First-principles data

When WNb2ReS8 (Pmm2) is calculated with r²SCAN+D3(BJ), the crystallographic density Dx is 6.113 g cm⁻³, the average nearest-neighbor distance is 2.408 Å, the cell parameter a is 3.225 Å, the length of lattice vector b is 12.23 Å, the c-axis length is 5.596 Å and the Nb-site bond length averaged over the 6 nearest neighbours is 2.449 Å.
When CaGa2Al2 (Imm2) is calculated with PBEsol, the crystallographic density Dx is 3.817 g cm⁻³, the average nearest-neighbor distance is 2.690 Å, the cell parameter a is 4.210 Å, the length of lattice vector b is 4.414 Å, the c-axis length is 10.93 Å and the Ca-site bond length averaged over the 16 nearest neighbours is 3.388 Å.
We ran PBE on Hf2ZrGeO8 (Pmm2, No. 25) and found that its crystallographic density Dx is 8.022 g cm⁻³, its average nearest-neighbor distance is 2.020 Å, its cell parameter a is 3.532 Å, its length of lattice vector b is 3.560 Å, its c-axis length is 10.68 Å and its Ge-site bond length averaged over the 4 nearest neighbours is 1.981 Å.
We ran PBE on scandium chromite (R3c, No. 161) and found that its crystallographic density Dx is 4.476 g cm⁻³, its average nearest-neighbor distance is 2.005 Å, its cell parameter a is 5.191 Å, its c-axis length is 13.83 Å and its Sc-site bond length averaged over the 6 nearest neighbours is 2.131 Å.
We ran PBE on Y2ScGaN4 (R-3m, No. 166) and found that its crystallographic density Dx is 5.716 g cm⁻³, its average nearest-neighbor distance is 2.302 Å, its cell parameter a is 3.325 Å, its c-axis length is 31.73 Å and its Ga-site bond length averaged over the 6 nearest neighbours is 2.249 Å.
As measured, CdI2 (α (C6), P-3m1) has a density of 5.67 g/cm³. When cadmium iodide (P42/nmc, No. 137) is calculated with r²SCAN+D3(BJ), the crystallographic density Dx is 4.920 g cm⁻³, the cell parameter a is 4.400 Å and the Cd-site bond length averaged over the 4 nearest neighbours is 2.807 Å.
When AgGaOSe (Pmm2, No. 25) is calculated with PBE+D3(BJ), the crystallographic density Dx is 5.821 g cm⁻³, the average nearest-neighbor distance is 2.205 Å, the cell parameter a is 3.064 Å, the length of lattice vector b is 3.897 Å, the c-axis length is 6.512 Å and the Ga-site bond length averaged over the 2 nearest neighbours is 1.899 Å.
We ran r²SCAN+D3(BJ) on W2SSe3 (P-3m1, No. 164) and found that its crystallographic density Dx is 8.868 g cm⁻³, its average nearest-neighbor distance is 2.490 Å, its cell parameter a is 3.265 Å, its c-axis length is 25.82 Å and its W-site bond length averaged over the 6 nearest neighbours is 2.499 Å.
We ran PBEsol on InAl2N3 (P3m1, No. 156) and found that its crystallographic density Dx is 4.835 g cm⁻³, its average nearest-neighbor distance is 1.922 Å, its cell parameter a is 3.229 Å, its c-axis length is 8.018 Å and its In-site bond length averaged over the 4 nearest neighbours is 2.103 Å.
We ran PBE+D3(BJ) on Mo2S3Se (Pm, No. 6) and found that its crystallographic density Dx is 5.680 g cm⁻³, its average nearest-neighbor distance is 2.417 Å, its cell parameter a is 7.097 Å, its length of lattice vector b is 3.184 Å, its c-axis length is 9.616 Å and its interaxial angle β in the conventional cell is 99.10 °.
When NbCrCN (P3m1, No. 156) is calculated with PBE, the crystallographic density Dx is 7.290 g cm⁻³, the average nearest-neighbor distance is 2.103 Å, the cell parameter a is 2.854 Å, the c-axis length is 5.519 Å and the Cr-site bond length averaged over the 6 nearest neighbours is 2.069 Å.
When YScGaN3 (P3m1, No. 156) is calculated with PBEsol, the crystallographic density Dx is 5.870 g cm⁻³, the average nearest-neighbor distance is 2.237 Å, the cell parameter a is 3.233 Å, the c-axis length is 15.36 Å and the Ga-site bond length averaged over the 6 nearest neighbours is 2.198 Å.
When LuScAl2O6 (P4/mmm, No. 123) is calculated with PBEsol, the crystallographic density Dx is 6.396 g cm⁻³, the average nearest-neighbor distance is 1.963 Å, the cell parameter a is 3.635 Å, the c-axis length is 7.269 Å and the Sc-site bond length averaged over the 12 nearest neighbours is 2.561 Å.
When TaVC (P-3m1, No. 164) is calculated with r²SCAN, the crystallographic density Dx is 10.88 g cm⁻³, the average nearest-neighbor distance is 2.113 Å, the cell parameter a is 3.022 Å, the c-axis length is 9.416 Å and the V-site bond length averaged over the 3 nearest neighbours is 2.059 Å.
We ran r²SCAN on Cs2RbAgF6 (Fm-3m, No. 225) and found that its crystallographic density Dx is 4.599 g cm⁻³, its average nearest-neighbor distance is 2.386 Å, its cell parameter a is 9.389 Å and its Rb-site bond length averaged over the 6 nearest neighbours is 2.610 Å.
We ran PBEsol on Bi2RuScO6 (R3, No. 146) and found that its crystallographic density Dx is 8.618 g cm⁻³, its average nearest-neighbor distance is 2.099 Å, its cell parameter a is 5.677 Å, its c-axis length is 13.67 Å and its Sc-site bond length averaged over the 6 nearest neighbours is 2.092 Å.
When Ru2Cu (Fm-3m, No. 225) is calculated with PBEsol, the crystallographic density Dx is 10.16 g cm⁻³, the average nearest-neighbor distance is 2.416 Å, the cell parameter a is 5.579 Å and the Ru-site bond length averaged over the 4 nearest neighbours is 2.416 Å.
We ran PBE on CoCuGa2 (Pmn21) and found that its crystallographic density Dx is 8.154 g cm⁻³, its average nearest-neighbor distance is 2.511 Å, its cell parameter a is 4.083 Å, its length of lattice vector b is 5.133 Å, its c-axis length is 5.089 Å and its Ga-site bond length averaged over the 6 nearest neighbours is 2.534 Å.
We ran PBE on TaSbSe5 (I4mm, No. 107) and found that its crystallographic density Dx is 3.515 g cm⁻³, its average nearest-neighbor distance is 2.510 Å, its cell parameter a is 6.611 Å, its c-axis length is 15.08 Å and its Se-site bond length averaged over the 2 nearest neighbours is 2.665 Å.
In the lab, RbBr (face-centred cubic, Fm-3m) shows a density of 3.35 g/cm³. When CsCl-type RbBr (Pm-3m) is calculated with PBEsol, the crystallographic density Dx is 4.057 g cm⁻³, the average nearest-neighbor distance is 3.529 Å, the cell parameter a is 4.075 Å and the shortest interatomic distance involving Rb is 3.529 Å.
We ran PBE on Si4GeC3 (P-43m) (-2% biaxial strain in the (110) plane) and found that its crystallographic density Dx is 3.652 g cm⁻³, its average nearest-neighbor distance is 1.980 Å, its distance from germanium to the closest atom in its first coordination shell is 2.202 Å, its maximum first-shell Ge–neighbour separation r_max is 2.212 Å and its strain perpendicular to the (110) plane is 1.017 %.
We ran PBEsol on IrNiRuSi6 (Imm2) and found that its crystallographic density Dx is 6.703 g cm⁻³, its average nearest-neighbor distance is 2.364 Å, its cell parameter a is 3.878 Å, its length of lattice vector b is 5.669 Å, its c-axis length is 11.73 Å and its Ir-site bond length averaged over the 8 nearest neighbours is 2.457 Å.
We ran PBE on KLaBiTaO6 (P4mm) (remark: doubtful) and found that its crystallographic density Dx is 6.646 g cm⁻³ and its c-axis length is 10.20 Å.
We ran rev-vdW-DF2 on GeCdSeTe (P-6m2, No. 187) and found that its crystallographic density Dx is 5.133 g cm⁻³, its average nearest-neighbor distance is 2.701 Å, its cell parameter a is 4.703 Å, its c-axis length is 13.23 Å and its Cd-site bond length averaged over the 3 nearest neighbours is 2.758 Å.